{"compound": "low-density a-InGaZnO4 model with ρ = 5.24 g·cm⁻³", "system": "O atom (bonded to 1 Ga and 2 Zn; 3.84 Å from the defect) at interstitial H (charge -1; as a hydroxyl; nearest metals Zn at 2.5 Å, Ga at 2.5 Å, In at 2.6 Å, In at 2.7 Å and Zn at 3.0 Å)", "method": "HSE06 on r²SCAN geometries", "remark": "such values missed their lab check; a learned potential made the glass; metals trap two of the electrons, and in HSE06 such forms are almost never as stable as charge +1; includes a lasting rearrangement of the glass", "electric quadrupole coupling constant C_Q of the O-17 nucleus [MHz]": 5.16}